Within DFT-r2SCAN, Pd$_{3}$In$_{7}$ (Im$\bar{3}$m, No. 229) is found to have a Pd phonon band center of 126 cm⁻¹ and an In phonon band center of 100 cm⁻¹.
Within DFT-r2SCAN, AgRuTeO$_{6}$ (P$\bar{3}$1c, No. 163) is found to have a first moment of the normalized phonon density of states of 360 cm⁻¹, a Debye temperature from the mean phonon frequency of 690 K, a maximum phonon gap width Δω$_{max}$ of 85 cm⁻¹, a ZPVE of 66.9 meV atom⁻¹ and a constant-volume specific heat capacity at 298 K of 0.392 J g⁻¹ K⁻¹.
LaAgMgTe$_{3}$ (P2$_{1}$/m, No. 11) was studied in r²SCAN+rVV10, where its Ag phonon band center equals 90 cm⁻¹, its La phonon band center equals 96 cm⁻¹, its Mg phonon band center equals 173 cm⁻¹ and its Te phonon band center equals 97 cm⁻¹.
Within DFT-r2SCAN, DyNiB$_{4}$ (I4/mmm, No. 139) is found to have a Dy phonon band center of 118 cm⁻¹, a Ni phonon band center of 243 cm⁻¹ and a B phonon band center of 631 cm⁻¹.
Rb$_{6}$OBr$_{4}$ (R$\bar{3}$c, No. 167) was studied in r²SCAN+rVV10, where its Rb phonon band center equals 77 cm⁻¹, its O phonon band center equals 256 cm⁻¹ and its Br phonon band center equals 73 cm⁻¹.
Within DFT-r2SCAN, Ba$_{2}$MgH$_{6}$ (P$\bar{3}$m1, No. 164) is found to have a Ba phonon band center of 91 cm⁻¹, a Mg phonon band center of 252 cm⁻¹ and a H phonon band center of 823 cm⁻¹.
Bi2Ge2Te5 (R3m) was studied in r²SCAN+rVV10, where its Bi phonon band center equals 72 cm⁻¹, its Ge phonon band center equals 117 cm⁻¹ and its Te phonon band center equals 93 cm⁻¹.
Within r²SCAN+rVV10, CuIn$_{2}$PSe$_{2}$ (I$\bar{4}$m2, No. 119) is found to have a Cu phonon band center of 115 cm⁻¹, an In phonon band center of 122 cm⁻¹, a P phonon band center of 291 cm⁻¹ and a Se phonon band center of 156 cm⁻¹.
ordered InSb$_{0.75}$As$_{0.25}$ (P$\bar{4}$3m, No. 215) was studied in r²SCAN+rVV10, where its first moment of the normalized phonon density of states equals 124 cm⁻¹, its Debye temperature from the mean phonon frequency equals 238 K, its maximum phonon gap width Δω$_{max}$ equals 11 cm⁻¹, its ZPVE equals 23.1 meV atom⁻¹ and its constant-volume specific heat capacity at 298 K equals 0.214 J g⁻¹ K⁻¹.
RhNbO$_{4}$ (P2/c, No. 13) was studied in DFT-r2SCAN, where its Rh phonon band center equals 250 cm⁻¹, its Nb phonon band center equals 229 cm⁻¹ and its O phonon band center equals 465 cm⁻¹.
Within r²SCAN+rVV10, RbMgScBr$_{6}$ (P$\bar{3}$1c, No. 163) is found to have a Rb phonon band center of 70 cm⁻¹, a Mg phonon band center of 218 cm⁻¹, a Sc phonon band center of 215 cm⁻¹ and a Br phonon band center of 99 cm⁻¹.
ordered BeTe$_{0.5}$S$_{0.5}$ (I$\bar{4}$2d, No. 122) was studied in DFT-r2SCAN, where its Be phonon band center equals 463 cm⁻¹, its Te phonon band center equals 129 cm⁻¹ and its S phonon band center equals 276 cm⁻¹.
LiAlB$_{14}$ (Imma, No. 74) was studied in DFT-r2SCAN, where its Li phonon band center equals 195 cm⁻¹, its Al phonon band center equals 319 cm⁻¹ and its B phonon band center equals 709 cm⁻¹.
TaPd$_{5}$Cu$_{2}$ (I4/mmm, No. 139) was studied in DFT-r2SCAN, where its Ta phonon band center equals 109 cm⁻¹, its Pd phonon band center equals 151 cm⁻¹ and its Cu phonon band center equals 159 cm⁻¹.
Within DFT-r2SCAN, ordered In$_{0.5}$Al$_{0.5}$P (P$\bar{4}$m2, No. 115) is found to have an In phonon band center of 125 cm⁻¹, an Al phonon band center of 299 cm⁻¹ and a P phonon band center of 298 cm⁻¹.
Within DFT-r2SCAN, PdP2 (C2/c) is found to have a Pd phonon band center of 161 cm⁻¹ and a P phonon band center of 342 cm⁻¹.
Within DFT-r2SCAN, LaAgMo2O8 (I-4) is found to have an Ag phonon band center of 76 cm⁻¹, a La phonon band center of 126 cm⁻¹, a Mo phonon band center of 282 cm⁻¹ and an O phonon band center of 422 cm⁻¹.
Within DFT-r2SCAN, CaB4S7 (Pmn21) is found to have a Ca phonon band center of 107 cm⁻¹, a B phonon band center of 601 cm⁻¹ and a S phonon band center of 308 cm⁻¹.
Ba$_{2}$ZnHfS$_{5}$ (Cmc2$_{1}$, No. 36) was studied in r²SCAN+rVV10, where its Ba phonon band center equals 93 cm⁻¹, its Zn phonon band center equals 138 cm⁻¹, its Hf phonon band center equals 104 cm⁻¹ and its S phonon band center equals 233 cm⁻¹.
Within DFT-r2SCAN, Bi4Ti3O12 (Cc) is found to have a Bi phonon band center of 95 cm⁻¹, a Ti phonon band center of 321 cm⁻¹ and an O phonon band center of 389 cm⁻¹.
HoWO$_{4}$Cl (C2/m, No. 12) was studied in DFT-r2SCAN, where its Ho phonon band center equals 128 cm⁻¹, its W phonon band center equals 207 cm⁻¹, its O phonon band center equals 454 cm⁻¹ and its Cl phonon band center equals 167 cm⁻¹.
Within r²SCAN+rVV10, YBiOS$_{2}$ (P4/nmm, No. 129) is found to have an Y phonon band center of 174 cm⁻¹, a Bi phonon band center of 86 cm⁻¹, an O phonon band center of 429 cm⁻¹ and a S phonon band center of 191 cm⁻¹.
Within DFT-r2SCAN, BaSrGe (Pnma, No. 62) is found to have a first moment of the normalized phonon density of states of 91 cm⁻¹, a Debye temperature from the mean phonon frequency of 174 K, a maximum phonon gap width Δω$_{max}$ of 0 cm⁻¹, a ZPVE of 16.8 meV atom⁻¹ and a constant-volume specific heat capacity at 298 K of 0.247 J g⁻¹ K⁻¹.
Ca6MnN5 (P63/mcm) was studied in DFT-r2SCAN, where its Ca phonon band center equals 211 cm⁻¹, its Mn phonon band center equals 310 cm⁻¹ and its N phonon band center equals 396 cm⁻¹.